With HISS, we obtain for a Si dangling bond (backed by two C and one O) near the interface of SiO2 on 3C-SiC(001) (0.8 Å into the 3C-SiC from interface 2) (remark: one site in one model; shallow levels aren't counted) a stable charge with the Fermi level at the VBM of 3C-SiC of 1 e and a stable charge with the Fermi level at the CBM of 3C-SiC of 0.00 e.